{"compound": "W3Si4", "space_group": "I4/mmm", "system": "Zn incorporated on the Si sublattice (10-fold site), 5% Zn", "method": "r²SCAN", "density of states within about 0.4 eV of the Fermi level [states/eV per atom]": 0.243}
{"compound": "Sc5Ir3", "space_group": "P-1", "method": "HSE06", "density of states within about 0.4 eV of the Fermi level [states/eV per atom]": 0.508}